First-principles data

* ordered RuGe$_{0.5}$Si$_{0.5}$ (Fm$\bar{3}$m), (110) facet, 6.3 Å thick film: TM DOS near E$_F$ (about ±0.2 eV) 0.568 states/eV per atom
* SrNi$_2$In$_2$ (C2/m): HISS DOS near E$_F$ (about ±0.2 eV) 0.417 states/eV per atom
* ordered Hf$_{0.5}$Ti$_{0.5}$Se$_2$ (C2/m), sheet, 2-layer stack: r2SCAN+rVV10 electron affinity χ 5.45 eV
* ordered Cd$_{0.2}$Zn$_{0.8}$S$_{0.4}$Te$_{0.6}$ (Cm), (010) facet, 4.2 Å thick film: HISS IP 6.50 eV
* Ti$_4$MoIr$_5$ (P4/mmm): PET-OMAD-S (machine-learned potential) lowest zone-center optical phonon frequency (negative if imaginary) 39.28 cm⁻¹
* La6Sb2AsTe3 (P-1), Ba substituting for La (next to 2 As, 1 Sb and 3 Te), 1 in 18: r2SCAN meta-GGA lattice parameter along the a axis 4.581 Å, lattice parameter b 9.217 Å, unit-cell edge length c 10.29 Å, avg. dopant–NN distance (6 neighbors) 3.364 Å, per-atom volume change ΔV/V$_0$ 1.223 %
* SrPdF6 (R-3m): GGA-PBEsol (remark: doubtful) hole effective mass (harmonic mean over directions) 4.870 mₑ
* SbSe (C2/m), sheet, 3 layers: DFT-LDA DOS near E$_F$ (about ±0.2 eV) 0.110 states/eV per atom
* La$_2$Ni$_2$Au (Cmmm): r2SCAN meta-GGA formation energy per atom -0.52 eV/atom
* Sc$_4$AgCu (P4/mmm), (110) facet, 9.1 Å thick film: r2SCAN+D3(BJ) magnetization M 0.15 μB per atom
* Ti$_2$NiPd$_5$ (I4/mmm): r2SCAN meta-GGA (remark: doubtful: the average over energy may be far from the value at the Fermi level itself, and can even change the other way) DOS near E$_F$ (about ±0.4 eV) 0.792 states/eV per atom
* CdHgZn4S6 (P3m1), neutral Zn vacancy (site 3 of 4), 36-atom cell, from the pure elements: r2SCAN meta-GGA formation energy 4.44 eV